First-principles data

compound  space group  functional  remark  result  experiment
SrNiSi2  Cmcm, #63  r2SCAN, for the best-conducting or the mean polarisation  above a zero of ε1 at 2.02 eV that is too damped to count  lowest plasmon resonance energy (max-conductivity or avg. polarization) 14.72 eV  -
ScCuSn  P63mc, #186  phonons alone in r2SCAN, at 300 K  -  electron mean free path λ at room temperature (r2SCAN) 30.1 nm  -
L10 AgAu  P4/mmm  r2SCAN  -  formation energy from the elements -0.08 eV atom⁻¹  Ag0.5Au0.5 (alloy, Fm-3m): formation enthalpy = -0.95 kcal/mol (solid solution)
Ca2Tl8N  P-3m1, #164  r2SCAN+rVV10  -  volume 26.4 Å³ per atom  -